Simulation summary

Within DFT (PBEsol), InAl2B2N5 (space group Imm2) is found to have a bulk modulus of 231 GPa.
Within rVV10, Hf3PtSe8 (space group P-3m1) is found to have a bulk modulus of 38 GPa.